Simulation summary

Ta3B2 in P4/mbm, Te substituting for B, 1 in 12 by optB88-vdW (remark: doubtful: it includes the strain energy of another functional's geometry) -> substitution energy 5.7 eV
monoclinic gallium(III) selenide, Mo on the Ga site (site 1 of 2), 1 in 12 by r2SCAN+rVV10 (remark: doubtful: it includes the strain energy of another functional's geometry) -> substitution energy 2.5 eV
Bi6TeO12 in R-3, Sb on the Bi site, 1 in 12 by DFT-r2SCAN -> substitution energy -0.1 eV
WAs2 in C2/m, N substituting for As (6-fold site), 1 in 24 by DFT-PBEsol -> substitution energy 1.3 eV
Lu2S2Te in Immm, Cl on the S site, 1 in 10 by DFT-HSE06 (remark: doubtful: it includes the strain energy of another functional's geometry) -> substitution energy 1.3 eV
In3SbTe6 in P21/m, Se substituting for Te (site 1 of 6), 1 in 24 by rev-vdW-DF2 (remark: doubtful: it includes the strain energy of another functional's geometry) -> substitution energy -0.3 eV
molybdenum (Mo) in Im-3m, Si on a lattice site, 1 in 32 by DFT (LDA) (remark: doubtful: it includes the strain energy of another functional's geometry) -> substitution energy -0.7 eV
NbMo2ReS8 in Pmm2, N on the S site (next to 1 Mo and 2 Nb), 1 in 16 by HSE06+D3(BJ) -> substitution energy 2.0 eV
Ti3Al in P63/mmc, Y substituting for Ti, 1 in 18 by r2SCAN+SOC -> substitution energy 1.4 eV
CdZnS2 in Pmm2, Se on the S site (next to 4 Cd), 1 in 12 by r2SCAN+D4 (remark: doubtful: it includes the strain energy of another functional's geometry) -> substitution energy 0.3 eV
Mg3Y3CuSi2 in P-62m, Lu on the Y site, 1 in 9 by DFT-r2SCAN -> substitution energy 0.2 eV
Ba3FeN3 in P63/m, S on the N site, 1 in 12 by BLYP (remark: doubtful: it includes the strain energy of another functional's geometry) -> substitution energy -0.7 eV
Y3Pd2Cu in P-3m1, Fe on the Pd site (site 3 of 3), 1 in 12 by DFT-PBEsol -> substitution energy 2.1 eV
Mg4Pd2GaAl in P-6m2, Pt on the Pd site (next to 3 Al and 8 Mg), 1 in 8 by DFT-PBEsol -> substitution energy -0.8 eV
Cd5Hg3Se2Te6 in Pmm2, Sb on the Te site (site 2 of 4), 1 in 12 by PET-OMat-S (machine-learned potential) -> substitution energy 1.3 eV
Mg2RuGa in P63/mmc, Mn on the Ru site, 1 in 8 by DFT-r2SCAN (remark: doubtful) -> substitution energy 0.9 eV
D019 MoIr3, La on the Mo site, 1 in 6 by DFT-r2SCAN (remark: doubtful) -> substitution energy 1.7 eV
SnGe3SeTe3 in Pm, Cu substituting for Sn, 1 in 4 by PET-OMat-S (machine-learned potential) -> substitution energy 0.6 eV
2H-aluminum nitride, Sb on the Al site, 1 in 36 by DFT-PBEsol -> substitution energy 6.5 eV
BiSb5S2Te7 in P1, Ge on the Sb site (site 2 of 5), 1 in 10 by SevenNet-0+D3(BJ) (machine-learned potential) -> substitution energy 0.1 eV
beta-Ge3N4 in P63/m, Fe substituting for Ge, 1 in 18 by DFT-r2SCAN -> substitution energy 2.0 eV
PdNiGe in P4/nmm, Sb on the Pd site, 1 in 8 by DFT-HSE06 -> substitution energy 3.7 eV
tetragonal SrTiO3 in I4/mcm, Br substituting for O (6-fold site), 1 in 24 by MACE-MPA-0 (machine-learned potential) -> substitution energy 4.8 eV
In6TeS3Se2 in P3m1, P on the S site (site 2 of 3), 1 in 9 by rVV10 -> substitution energy 1.6 eV
WO3 in Pm-3m, Cd substituting for W, 1 in 8 by SCAN+rVV10 -> substitution energy 12.7 eV
LaPt4Al3 in R-3m, Sn on the Al site (8-fold site), 1 in 21 by optB86b-vdW (remark: doubtful: it includes the strain energy of another functional's geometry) -> substitution energy 2.3 eV
TaV3Te8 in P-6m2, Sb on the Te site (site 4 of 4), 1 in 24 by MACE-MPA-0 (machine-learned potential) (remark: doubtful: it includes the strain energy of another functional's geometry) -> substitution energy 0.6 eV
silicon carbide (SiC) in P3m1, Cl on the C site (site 2 of 5), 1 in 20 by MACE-MPA-0 (machine-learned potential) (remark: doubtful: the cell, or its vacuum, may be too small for this result) -> substitution energy 3.1 eV
Cu2TlAlSe4 in I-4, Sn substituting for Al, 1 in 4 by optB86b-vdW (remark: doubtful: it includes the strain energy of another functional's geometry) -> substitution energy 1.6 eV
A15 trimolybdenum silicide in Pm-3n, Sr on the Mo site, 1 in 24 by DFT-r2SCAN -> substitution energy 5.2 eV
L12 Fe3Pt in Pm-3m, Ge substituting for Fe, 1 in 24 by DFT-PBEsol -> substitution energy -0.8 eV
CuSe in Cmcm, Br substituting for Se (4-fold site), 1 in 18 by PET-OMat-S (machine-learned potential) -> substitution energy 0.0 eV